First-principles data

crystal  system  method  remark  O 1s core ionization energy (relative to the vacuum level of the surface with no adsorbate, calibrated using one experimental peak) [eV]  XPS chemical shift of O 1s from the substrate component [eV]  initial-state component of the O 1s binding energy shift with respect to the substrate line [eV]  final-state (screening) contribution to the O 1s binding energy shift from the substrate line [eV]
α-cristobalite SiO2(101) with 4.9 single silanols per nm²  O atom (in C6H20HfN3O3Zr; bonded to H, Zr and Hf) of the adsorbed product of the step Zr-O-H* + Hf(NMe2)4 → Zr-O-Hf(NMe2)3* + HNMe2 (earlier: ZrCl4 binds at O-H and loses Cl as HCl, then H2O replaces the grafted group's Cl with OH, releasing HCl (three times)), coverage 0.61 per nm²  r²SCAN ΔSCF on r²SCAN+rVV10 geometries  its lab check passed, but had no case like this; the product may have lower forms  537.68  -0.29  0.00  -0.29